We ran DFT (PBEsol) on Ag2PbSnS4 [C2/m] (+1.6% uniaxial strain along [100]) and found that its longest Ag–neighbour distance in the first coordination sphere is 2.721 angstrom and its average transverse strain is -0.553 %. When CoAgGe2 [Pmn2_1] is calculated with DFT (PBEsol), the longest Ag–neighbour distance in the first coordination sphere is 2.850 angstrom.